Calculated properties

Compound, Theory, Work of interfacial separation [J m-2], Minimum distance across the interface d_min [Å], Interface dipole [eV]
MgAl2Se4(0001) (R-3m) deposited on SnO2(100) (P4_2/mnm), r2SCAN+rVV10, 0.303, 3.12, -1.21